Computed values

crystal; system; functional; remark; result
α-cristobalite SiO2(101) terminated by 4.9 non-geminal single silanol groups per nm²; "reaction O-Ga(NMe2)2* + H → O-Ga(NMe2)(NMeCH2)* + H2 (hydrogen abstraction by a radical; following O-H* + Ga(NMe2)3 → O-Ga(NMe2)2* + HNMe2; the grafted Ga is bonded to one O and one OH of the surface), surface supercell of 1.63 nm²"; rev-vdW-DF2//r2SCAN+rVV10; "not checked against measurements; includes a rearrangement after desorption"; effective energy barrier including the desorption step (largest climb from any state to any later state) 0.00 eV
β-Ga2O3(010) hydroxylated to 5.8 terminal OH and 5.8 bridging OH per nm²; etch step *Ga + *OH + HBr(g) → *Ga-Br + H2O(g) (HBr turning OH into H2O), in-plane cell area of 1.37 nm²; HSE06-D3(BJ)//r2SCAN+rVV10; "not checked against measurements; a barrierless path may exist; a better way to the gas may need less; a higher saddle may lie on the way; the saddle covers only a later part of the step"; overall Ea (max. rise from any state to a later one, incl. desorption) 1.25 eV
(100) facet of LiF; ligand transfer F* + Ga(NMe2)3 → NMe2* + GaF(NMe2)2, which hands NMe2 to a top Li atom (originally bonded to 5 F), cell area 1.18 nm²; HSE06-D3(BJ)//r2SCAN+rVV10; "r2SCAN+rVV10 missed its lab check on barriers; a higher saddle may lie on the way; a lower path may exist; no saddle was found; the product has a lower form"; overall activation barrier including product desorption (maximum energy increase from any state to a subsequent one) 4.38 eV
hydroxylated anatase TiO2(001), with 4.7 terminal OH per nm²; "reaction O-Ti(OtBu)3* + H2O → O-Ti(OH)(OtBu)2* + tBuOH (co-reactant's ligand exchange; following O-H* + Ti(OtBu)4 → O-Ti(OtBu)3* + tBuOH; the grafted Ti is bonded to one O and one OH of the surface), 1.28 nm² cell"; ωB97M-V//r2SCAN+rVV10; "r2SCAN+rVV10 missed its lab check on barriers; the path ends above the lowest product, and the step's own rise may be far lower"; effective energy barrier including the desorption step (largest climb from any state to any later state) 1.07 eV
H-terminated Si(110) (one H per surface Si atom); etch step (*Si)(*SiH)2Si• + CCl4(g) → (*Si)(*SiH)2SiCl + CCl3(g) (the dangling bond taking Cl from CCl4), in-plane cell area of 1.25 nm²; RPBE//r2SCAN+rVV10; "r2SCAN+rVV10 missed its lab check on barriers; no saddle was found; semilocal DFT tends to lower or remove radicals' barriers; the barrier from the intact adsorbed state is unknown"; overall Ea (max. rise from any state to a later one, incl. desorption) 0.00 eV
hydroxylated α-Al2O3(0001), with 15.3 bridging OH per nm²; "reaction O-H* + (O)2MoF4* → (O)3MoF3* + HF (later ligand exchange; following O-H* + MoF6 → O-MoF5* + HF and then O-H* + O-MoF5* → (O)2MoF4* + HF; the grafted Mo is bonded to two O and one OH of the surface), 1.37 nm² cell"; rev-vdW-DF2//r2SCAN+rVV10; "r2SCAN+rVV10 missed its lab check on barriers; the path ends above the lowest product, and the step's own rise may be far lower"; effective energy barrier including the desorption step (largest climb from any state to any later state) 0.86 eV
migration of the F atom deeper into PtSi at its Si-terminated (011) surface; b<a<c axes, the most weakly bound of 4 adsorbed F atoms per cell (5.1 atoms/nm²), the others staying on the surface, from the minimum-energy site in the 0–2.37 Å depth range to the minimum-energy site in the 2.37–4.73 Å depth range; RPBE on rescaled rev-vdW-DF2 geometries; not checked against measurements; zero-point-exclusive overall barrier height 1.87 eV
inward diffusion of O at the Co/Si-terminated CoSi2(110) surface; the most weakly bound atom of an adsorbed layer of 4.9 O atoms/nm² (4 per cell), with the others left on the surface, from its most stable site on the surface to that up to 2.15 Å deep; BEEF-vdW on rescaled rev-vdW-DF2 geometries; not checked against measurements; zero-point-exclusive overall barrier height 2.93 eV
hydrogen in-diffusion at the ferromagnetic cobalt(0001) surface; H_ads → H_sub for the weakest-bound of 5 adatoms per cell (10.5 atoms nm⁻²), minimum-energy sites, subsurface site taken within the first 2.15 Å, coadsorbates staying on the surface; r2SCAN+rVV10 on rescaled rev-vdW-DF2 geometries; not checked against measurements; zero-point-exclusive overall barrier height 0.85 eV
outward migration of atomic hydrogen at the silicon-terminated (021) surface of ZrSi2; axes c < a < b, 1.6×10¹⁴ H atoms/cm², most stable site 0–2.58 Å deep → most stable site on the surface; r2SCAN+rVV10 on rescaled rev-vdW-DF2 geometries; not checked against measurements; zero-point-exclusive overall barrier height 0.02 eV